compound  symmetry  observed  functional  remark  result
tetragonal ZnB₂S₄  I4̄  -  r2SCAN  -  calculated bandgap energy 3.1 eV
monoclinic LiTlCdO₃  C2/m  -  r2SCAN  -  ΔEf -1.2 eV per atom
rhombohedral InF₃  R3̄c  formation enthalpy -1189 kJ/mol  r2SCAN+rVV10  -  ΔEf -2.8 eV per atom
Sb2TeS2  P21/c  -  r2SCAN+rVV10  -  calculated min. direct gap 1.24 eV
tetragonal Sr₂CaSi₃P₆  I4̄2d  -  r2SCAN+rVV10  -  magnetic moment per atom 0.0 μB per atom
hexagonal TaSeS  P6₃mc  -  r2SCAN+D4, from the Fermi surface  -  average plasma frequency 2.08 eV
rhombohedral CdCN₂  R3̄m  -  Boltzmann equation in r2SCAN  -  direction-averaged lattice contribution to the thermal conductivity at 300 K from Boltzmann transport theory at the r2SCAN level 6.43 W/mK
orthorhombic CaSnN₂  Pna2₁  -  r2SCAN  -  conduction-band density of states effective mass 0.29 mₑ; smallest principal value of the conduction-band effective mass tensor 0.28 mₑ; electron effective mass in the heaviest direction 0.34 mₑ; vertical energy gap from the conduction band edge to the next band up 2.48 eV; hole DOS mass 2.94 mₑ; mh* along the lightest direction 0.72 mₑ
1T-Ta₂CS₂  -  -  r2SCAN  -  atomic volume 17 Å^3/atom
tetragonal TlBa₂NbO₆  I4/m  -  G0W0 with the Wannier-Mott model (from r2SCAN)  with the binding by the Wannier-Mott model  calculated optical gap E_opt from G_0W_0 plus the Bethe-Salpeter equation 3.46 eV
orthorhombic K₂Zn₃SiAs₄  C222  -  r2SCAN  -  ΔEf -0.4 eV per atom
monoclinic Y₄NiCu₃Si₄  Pm  -  r2SCAN  -  atomic volume 18 Å^3/atom
orthorhombic ScO(OH)  Pmn2₁  -  DD-r2SCANH  -  Eg^dir − Eg (DD-r2SCANH) 0.09 eV
orthorhombic CsCuO  Cmcm  -  HSE06  -  ΔEf -1.0 eV per atom
Re2Pt  P63/mmc  -  r2SCAN  -  magnetic moment per atom 0.0 μB per atom
rhombohedral Tl₄OF₂  R3̄m  -  r2SCAN+rVV10  -  calculated density 9.06 g/cm3; decomposition energy (negative if stable) 142 meV/atom; E_coh 3.23 eV per atom
tetragonal NaYS₄  P4/nbm  -  r2SCAN  -  ΔEf -1.4 eV per atom
trigonal CaCuI  P3̄m1  -  r2SCAN+rVV10, for the best-conducting or the mean polarisation  -  threshold energy for interband transitions to give ε″ = 1 (most conductive or averaged polarisation) 0.41 eV; lowest plasmon energy for the most conductive or the average polarisation 2.09 eV
cubic YbPd₃S₄  Pm3̄n  -  HSE06  -  calculated bandgap energy 0.0 eV
Li2IBr  Pna21  -  r2SCAN+rVV10  -  low-frequency dielectric constant 5
rhombohedral LiRhSe₂  R3̄m  -  HSE06  -  calculated bandgap energy 1.5 eV
orthorhombic NbMoCo  Fmmm  -  r2SCAN  -  calculated bandgap energy 0.0 eV
triclinic Hg₃HfCl₆  P1̄  -  rev-vdW-DF2  -  calculated bandgap energy 1.8 eV
SmSI-type HfNCl  -  -  HSE06+D3  -  magnetic moment per atom 0.0 μB per atom